First-principles data

| crystal | space group | functional | computed Eg [eV] |
|---|---|---|---|
| ZnMn₃Se₄ (zinc manganese selenide) | Pmn2₁ | r2SCAN | 2.30 |
| ordered CsAuI₀.₅Cl₂.₅ | Cmmm | r2SCAN+rVV10 | 0.00 |
| Ni₂AlSi (nickel aluminum silicide) | Fm-3m | r2SCAN | 0.00 |
| NaLa₂TaO₆ (sodium lanthanum tantalum oxide) | R3 | HSE06 | 5.88 |